DFT results

Within r2SCAN+rVV10, C12H12AgNO3S [P2_1, #4] is found to have an electric field gradient Vzz at Ag of -14.7 ×10²¹ V/m², an EFG asymmetry parameter η at the Ag site of 0.24, an electric field gradient Vzz at N of -6.66 ×10²¹ V/m², an EFG asymmetry parameter η at the N site of 0.24, an unsigned quadrupole coupling constant (QCC) of N of 3.29 MHz and a highest N NQR frequency of 2.66 MHz.
YCo5P2 [Immm, #71] was studied in r²SCAN, where its occupation n_4d per Y atom equals 2.3, its barycentre of the filled part of the Y 4d band referenced to the Fermi energy equals -2.93 eV, its occupation n_3d per Co atom equals 7.9, its barycentre of the filled part of the Co 3d band referenced to the Fermi energy equals -2.09 eV, its occupation n_3p per P atom equals 3.7 and its barycentre of the filled part of the P 3p band referenced to the Fermi energy equals -5.41 eV.
Ba2PbThO6 [P2_1/c, #14] was studied in r2SCAN shifted to the HSE06 gap, where its direct absorption onset at α = 1 μm⁻¹ equals 4.28 eV, its calculated onset energy in excess of the band gap Eg equals 0.67 eV, its direct absorption onset at α = 10 μm⁻¹ equals 4.38 eV, its optical absorption coefficient for vertical transitions at a wavelength of 589 nm equals 0.00 per μm and its maximum theoretical PV efficiency for a 0.5-micrometer-thick absorber (direct absorption only) equals 0.0 %.
Within HSE06, LiTlMnBr6 [P312, #149] is found to have a calculated direct band gap of 1.29 eV and a calculated band gap in the presence of spin-orbit coupling of 1.05 eV.